Computed values

Within rev-vdW-DF2, the band of the O-H stretch of hydrogen-bonded OH bonded to Ru and Si (one mode per cell) at the reacting site before the step O-H* + O-Ru(C5H5)* → (O)2Ru* + CpH (earlier: RuCp2 binds at O-H and loses Cp as CpH) on amorphous SiO2 with 4.1 OH per nm² (1.5 nm² cell) (remark: not checked against measurements; one small patch, and a learned potential made the glass) is found to have an infrared intensity (per cell, field normal to the surface) of 2.6 km/mol.